Simulation summary

Crystal & Symmetry & System & Theory & Remark & Result \\
\hline
MoSTe & - & substitutional antimony impurity at the molybdenum site (8-fold site) in a sheet, 1 in 12 & PBEsol & - & electron affinity (EA) 5.03 eV \\
tetragonal Pd$_{4}$La$_{2}$Ge$_{3}$Si & P$\bar{4}$m2, tetragonal & substitutional indium impurity at the palladium site (site 1 of 3), 1 in 16 & optB88-vdW & doubtful: it includes the strain energy of another functional's geometry & ΔE$_{sub}$ 0.77 eV \\
hexagonal K3Bi & P63/mmc & - & HSE06 & - & calculated lowest direct bandgap 0.478 eV \\
orthorhombic GaIrGe$_{2}$(110) & Cmcm, orthorhombic & 10.7 Å film & BLYP & - & density of states within about 0.2 eV of the Fermi energy 0.302 states/eV per atom \\
orthorhombic NiTa$_{2}$Zr$_{4}$Ge$_{2}$ & Amm2, orthorhombic & - & r²SCAN & - & density 9.305 g/cm³; mean distance to the closest neighbouring atom 2.695 Å; lattice parameter a 3.494 Å; b-axis length 12.92 Å; c lattice constant 7.362 Å; mean interatomic distance between zirconium and its 2 nearest neighbouring atoms 2.642 Å \\
rhombohedral indium monoselenide & - & substitutional rhenium impurity at the indium site (site 2 of 2), 1 in 14 & PET-OMat-S (machine-learned potential) & doubtful: it includes the strain energy of another functional's geometry & ΔE$_{sub}$ 3.79 eV \\
Ti4Ru8Sn3Ge & Pm-3m & - & PET-MAD-S 1.6 (machine-learned potential) & - & transverse acoustic velocity v$_{T}$ in polycrystalline form 3.581 km s⁻¹; elastic Debye temperature θ$_{D}$ 480.3 K \\
Y3Rh4In7 & P-1 & neutral Rh vacancy (9-fold site), 28-atom cell, from the pure elements & PBEsol & - & energy of formation 0.87 eV \\
MoNi3 & P63/mmc & neutral Mo vacancy, 24-atom cell & HSE06 & - & density of states within about 0.4 eV of the Fermi energy 0.441 states/eV per atom \\
triclinic Hg$_{2}$MgSe$_{2}$S & P1, triclinic & - & r²SCAN & - & calculated band-gap energy 0.49 eV \\
triclinic Sb$_{2}$SeTe$_{2}$ & P$\bar{1}$, triclinic & sheet, 1 layer & r²SCAN+D3(BJ) & - & mean distance to the closest neighbouring atom 2.919 Å; vertical distance between the top and bottom atoms 7.414 Å; lattice parameter a 4.180 Å; b-axis length 11.06 Å \\
trigonal AlB$_{3}$P$_{2}$As$_{2}$ & P3m1, trigonal & - & PBEsol & - & bulk elastic modulus 114 GPa \\
orthorhombic CoRb$_{2}$O$_{3}$(001) & Cmce, orthorhombic & 13.0 Å film & r²SCAN & not the ground state & maximum site-projected spin moment 2.895 Bohr magnetons \\
trigonal TaZrSe$_{2}$Te$_{2}$ & P$\bar{3}$m1, trigonal & neutral tellurium self-interstitial, 24-atom cell, from the pure elements & rVV10 & - & energy of formation 2.28 eV \\
beta-gallium nitride & - & substitutional nickel impurity at the gallium site, 1 in 16 & HSE06 & - & lattice parameter a 4.494 Å; average distance from the dopant site to its 4 nearest neighbors 1.937 Å; ΔV$_{atom}$/V$_{atom}$ -0.233 % \\
orthorhombic NiBaGe(100) & Pnma, orthorhombic & 8.8 Å film & optB88-vdW & - & density of states within about 0.2 eV of the Fermi energy 0.810 states/eV per atom \\